Within r2SCAN and r2SCAN+rVV10, InSnF3 [Cm] (remark: signs depend on the cell's orientation) is found to have a 42 component of the linear electro-optic tensor r of 17.0 pm/V, a 62 component of the linear electro-optic tensor r of -14.6 pm/V, a 11 component of the linear electro-optic tensor r of -10.3 pm/V, a 23 component of the linear electro-optic tensor r of 7.40 pm/V, a 13 component of the linear electro-optic tensor r of 6.29 pm/V and a 31 component of the linear electro-optic tensor r of -3.94 pm/V. Within r2SCAN meta-GGA, GaAlTeO6 [P4_2nm] (remark: signs depend on the cell's orientation) is found to have a 33 component of the linear electro-optic tensor r of 0.21 pm/V, a 13 component of the linear electro-optic tensor r of -0.20 pm/V and a 51 component of the linear electro-optic tensor r of -0.16 pm/V.